- bare Cu(111) slab, reaction [C6H6N]* + AlHMe2 → Me* + [C6H6N]AlHMe (AlHMe2 = hydridodimethylaluminium) at a full inhibitor layer of aniline (bound by aniline → C6H6N* + ½ H2; 5.4 per nm²), 1.48 nm² cell, gas at 10 Pa: transition-state theory on rev-vdW-DF2//r²SCAN+rVV10 (remark: not checked against measurements; a lower path may exist; an inhibitor lifts off the surface, over an unknown barrier; from a constrained structure, not a true saddle; includes a rearrangement of the surface; its electronic state is in doubt; the final products' energy is unknown; the top may be a constrained point on the way into the layer; with estimated vibrations) log10 of the net rate per site in s⁻¹, ignoring competing reactions (150 °C) -38.1, log10 of the net rate per site in s⁻¹, ignoring competing reactions (250 °C) -30.6, log10 of the net rate per site in s⁻¹, ignoring competing reactions (350 °C) -25.5
- bare amorphous HfO2 substrate, reaction Hf(OtBu)4 → Hf(OtBu)3* + OtBu* (Hf(OtBu)4 = tetrakis(tert-butoxo)hafnium), 1.19 nm² cell, gas at 10 Pa: transition-state theory on optB88-vdW//r²SCAN+rVV10 (remark: r2SCAN+rVV10 missed its lab check on sticking probabilities; crowded by its periodic images; one patch of a glass that a learned potential made; the product can fall back, so it assumes a further step that takes 1 s) log10 of the net rate per site in s⁻¹, ignoring competing reactions (150 °C) 1.2, log10 of the net rate per site in s⁻¹, ignoring competing reactions (250 °C) 1.1, log10 of the net rate per site in s⁻¹, ignoring competing reactions (350 °C) 1.1, log10 of the net rate per site in s⁻¹, ignoring competing reactions (450 °C) 1.1
- bare W(110), reaction Hf(NMe2)4 → C8H23HfN4* + H* (by C-H scission; Hf(NMe2)4 = tetrakis(dimethylamido)hafnium) at a full inhibitor layer of CF3C2H4SH (bound by CF3C2H4SH → C3H4SF3* + ½ H2; 6.1 per nm²), less one molecule per cell,, 1.48 nm² cell, gas at 10 Pa: transition-state theory on optB88-vdW//r²SCAN+rVV10 (remark: not checked against measurements; the reference layer relaxed to a lower form; with estimated vibrations) Arrhenius activation energy of the reaction from the adsorbed state (250 °C) 2.31 eV, log10 of the rate constant of the reaction from the adsorbed state in s⁻¹ (250 °C) -13.7, log10 of the reverse rate constant in s⁻¹ (250 °C) -3.3, log10 of the reaction probability per collision (250 °C) -25.9
- wurtzite CoO(0001) with 5.7 bridging OH per nm² (a model of cobalt's native oxide), reaction C2H5O* + H2O → EtOH + OH* at a full inhibitor layer of ethanol (bound by EtOH + OH* → C2H5O* + H2O; 5.7 per nm²), 1.40 nm² cell: r²SCAN+rVV10 (remark: the reference surface relaxed to a lower form) length of the new O-Co bond in the product 2.00 Å
- hydroxylated rutile SnO2(110) (4.7 terminal and 4.7 bridging OH per nm²), (cyclopentadienyl)tris(dimethylamido)hafnium adsorbed, 1.29 nm² cell: r²SCAN+rVV10 (remark: not checked against measurements; an electron probably moves on adsorption; sensitive to the slab's thickness) molecular adsorption energy (negative if bound) -0.95 eV
- hydroxylated monoclinic ZrO2(-111), with 4.5 bridging OH per nm², carrying the product of Ru(chd)(CO)3 → Ru(chd)(CO)2* + CO, reaction Ru(chd)(CO)2* + H2 → RuH(CO)2(chd·H)*, 1.33 nm² cell, gas at 10 Pa: transition-state theory on ωB97M-V//r²SCAN+rVV10 (remark: not checked against measurements; other bonds change too; the adsorbed and transition states count from slightly different forms of the surface; the path runs on past a lower product; the product can fall back, so it assumes a further step that takes 1 s; the reference surface relaxed to a lower form; the saddle may be that of another motion; with estimated vibrations) log10 of the net rate per site in s⁻¹, ignoring competing reactions (150 °C) -16.1, log10 of the net rate per site in s⁻¹, ignoring competing reactions (250 °C) -14.9, log10 of the net rate per site in s⁻¹, ignoring competing reactions (350 °C) -14.1, log10 of the net rate per site in s⁻¹, ignoring competing reactions (450 °C) -13.5
- amorphous SiO2 with 4.1 OH per 100 Å² of surface, reaction O-[C3H9Si]* + Co(iPr-amd)2 → O-Co(iPr-amd)* + [C3H9Si]iPr-amd (Co(iPr-amd)2 = bis(N,N'-diisopropylacetamidinato)cobalt) at a full inhibitor layer of (dimethylamino)trimethylsilane (bound by SiMe3(NMe2) + H* → SiC3H9* + C2H7N; 2.8 per nm²), 1.45 nm² cell, gas at 10 Pa: transition-state theory on rev-vdW-DF2//r²SCAN+rVV10 (remark: not checked against measurements; a higher saddle may lie on the way; from a constrained structure, not a true saddle; one patch of a glass that a learned potential made; the slab has a lower form; with estimated vibrations) log10 of the rate constant of the reaction from the adsorbed state in s⁻¹ (250 °C) -22.1
- Si0.5Ge0.5(100)-(2×1), with one H on each dimer atom, reaction MoOCl4 → MoCl4* + O*, 1.22 nm² cell: r²SCAN+rVV10 (remark: not checked against measurements; one random arrangement of the alloy; other bonds change too) reaction energy (from the separated reactants to the adsorbed products, with the surface annealed) -1.55 eV
- bare Pt(111) slab, MoO2Cl2 adsorbed on a full inhibitor layer of butanal (bound by butanal → C4H7O* + ½ H2; 5.4 per nm²), less one molecule per cell,, 1.67 nm² cell: transition-state theory on r²SCAN+rVV10 (remark: not checked against measurements; it binds more strongly between the inhibitors; rates may be too high at low temperature; the reference layer relaxed to a lower form; with estimated vibrations) Arrhenius activation energy of molecular desorption (400 °C) 0.62 eV, log10 of the prefactor of molecular desorption in s⁻¹ (400 °C) 17.4, log10 of the rate constant of molecular desorption in s⁻¹ (250 °C) 11.3, log10 of the rate constant of molecular desorption in s⁻¹ (400 °C) 12.7
- bare TiN(100) slab, reaction Co(iPr-amd)2 → C16H33CoN4* + H* (by C-H scission, with the H going to the surface's N; Co(iPr-amd)2 = bis(N,N'-diisopropylacetamidinato)cobalt), 1.78 nm² cell: optB88-vdW//r²SCAN+rVV10 (remark: not checked against measurements) reaction energy (from the separated reactants to the adsorbed products) -2.10 eV
- bare copper (Cu(111)) versus amorphous HfO2 with F at 6.7 per nm², initial uptake of (cyclopentadienyl)tris(dimethylamido)hafnium with no inhibitor, precursor at 10 Pa: transition-state theory on optB88-vdW//r²SCAN+rVV10 (no better than guessing on published processes) (remark: r2SCAN+rVV10 missed its lab check on sticking probabilities; first steps on ideal surfaces, not a film's selectivity; one patch of a glass that a learned potential made; the slab has a lower form; this approach missed its lab check on selectivity; uptake on Cu(111) may be too high; uptake on fluorinated HfO2 may be too high) log10 of the uptake rate on Cu(111) over that on fluorinated HfO2 (150 °C) -0.1, log10 of the uptake rate on Cu(111) over that on fluorinated HfO2 (250 °C) -0.7
- amorphous MoO3 with 4.1 OH per nm² (a model of molybdenum's native oxide), carrying the product of MoOCl4 → MoOCl3* + Cl*, H2 adsorbed, 1.46 nm² cell: ωB97M-V//r²SCAN+rVV10 (remark: not checked against measurements; one patch of a glass that a learned potential made; the precursor's own reaction is doubtful) molecular adsorption energy (negative if bound) -0.03 eV